First-principles data

According to DFT-PBEsol, a neutral Po-site vacancy (VPo) in H4 La2 Po1 in R-3m (49-atom supercell, referenced to the pure elements) has an E_form of 3.08 eV. According to DFT-PBEsol, a neutral Cu antisite on the Au site (CuAu) in As2 Au1 Cs4 Cu1 in C2/m (32-atom supercell, referenced to the pure elements) has an E_form of 0.73 eV.